DFT results

HSE06 predicts that a defect pair of a Zr substitutional on Hf and a native O interstitial in o-hafnium oxide (Pca21) has a complex binding energy (isolated defects minus complex) for Zr_{Hf}^{0} + O_{i}^{0} → (Zr_{Hf}-O_{i})^{0} of 0.03 eV and a complex binding energy (isolated defects minus complex) for Zr_{Hf}^{0} + O_{i}^{-2} → (Zr_{Hf}-O_{i})^{-2} of 0.03 eV. HSE06 predicts that Al on Zn's site next to interstitial H in InGaZnO4 (P2/m) (an ordered alloy) has a complex binding energy (isolated defects minus complex) for E_F at the VBM of -0.48 eV, a complex binding energy (isolated defects minus complex) for E_F at midgap of -0.48 eV, a complex binding energy (isolated defects minus complex) for E_F at the CBM of -0.48 eV and a complex binding energy (isolated defects minus complex) for neutral pair from neutral constituents of -0.48 eV. r2SCAN predicts that a defect pair of substitutional C and substitutional P in diamond-cubic germanium (Fd-3m) has a complex binding energy (isolated defects minus complex) for C_{Ge}^{0} + P_{Ge}^{+1} → (C_{Ge}-P_{Ge})^{+1} of -0.43 eV. HSE06 gives a defect pair of a B substitutional on Al and a B substitutional on Al in wurtzite aluminum nitride (remark: some electrons of B_Al–B_Al(-2) may be the host's own) a complex binding energy (isolated defects minus complex) for B_{Al}^{0} + B_{Al}^{0} + 2 e⁻ → (B_{Al}-B_{Al})^{-2} of 0.83 eV. HSE06 gives Al on Mg's site next to Ga on Mg's site in MgO (Fm-3m) a complex binding energy (isolated defects minus complex) for E_F at the VBM of -0.41 eV, a complex binding energy (isolated defects minus complex) for E_F at midgap of -0.41 eV, a complex binding energy (isolated defects minus complex) for E_F at the CBM of 0.37 eV and a complex binding energy (isolated defects minus complex) for neutral pair from neutral constituents of 1.46 eV. PBE0 gives a defect pair of a C substitutional on O and the Li interstitial in beta-gallium oxide (remark: the host may rearrange around C_O–Li_i(+3); the host may rearrange around C_O(+2)) a complex binding energy (isolated defects minus complex) for C_{O}^{+2} + Li_{i}^{+1} → (C_{O}-Li_{i})^{+3} of -0.49 eV. HSE06 predicts that S on O's site next to interstitial H in alpha-quartz SiO2 (P3221) has a complex binding energy (isolated defects minus complex) for E_F at midgap of 0.37 eV, a complex binding energy (isolated defects minus complex) for E_F at the CBM of 0.57 eV and a complex binding energy (isolated defects minus complex) for neutral pair from neutral constituents of 0.11 eV. HSE06 predicts that a defect pair of a Nb substitutional on Ti and a vacant Ti site in anatase titanium dioxide has a complex binding energy (isolated defects minus complex) for Nb_{Ti}^{+1} + Va_{Ti}^{-4} → (Nb_{Ti}-Va_{Ti})^{-3} of 0.57 eV.